First-principles data

Crystal	Space group	System	Theory	Remark	Result
ordered CdTe0.25Se0.5S0.25	Pm, No. 6	-	Stillinger-Weber (force field)	-	alloy formation enthalpy from the P3m1 parent compounds Cd2SeS and Cd2TeSe 4.699 meV atom⁻¹
Cd3Hg2ZnTe6	P1	P substituting for Te (site 6 of 6), 1 in 18	GAM	doubtful: it includes the strain energy of another functional's geometry	ΔE_sub 1.58 eV
Cu2MoCl6	R-3, No. 148	-	r2SCAN+D3(BJ)	-	unit-cell parameter a 6.203 Å; lattice constant c 17.37 Å; density ρ 3.750 g cm⁻³; average nearest-neighbor distance 2.233 Å; avg. interlayer spacing 5.790 Å
Zr3Ti3Ge2P	P-62m, No. 189	neutral Ti monovacancy, 27-atom supercell, referenced to the pure elements	DFT (r2SCAN)	-	E_form 2.97 eV